Calculated properties

gas-phase ion-pair formation e⁻ + GeCl2(SMe2) → GeCl2⁻ + Me2S⁺ + e⁻ | CCSD(T)//ωB97X-D3(BJ) (remark: not checked against measurements) | thermochemical threshold at 0 K 8.00 eV
the gas-phase dissociative ionization e⁻ + SnH3(hmds) → SnH2(hmds)⁺ + H + 2 e⁻, hmds: bis(trimethylsilyl)amido | r2SCAN-D4//ωB97X-D3(BJ) (remark: not checked against measurements) | thermochemical threshold at 0 K 9.53 eV
gas-phase dissociative ionization e⁻ + SeH(NEt2) → SeH⁺ + NEt2 + 2 e⁻ | CCSD(T)//ωB97X-D3(BJ) (remark: not checked against measurements) | thermochemical threshold at 0 K 11.78 eV
gas-phase dissociative electron attachment e⁻ + SbMe2Ph → SbMePh + CH3⁻ | r2SCAN-D4//ωB97X-D3(BJ) (remark: not checked against measurements) | thermochemical threshold at 0 K 2.34 eV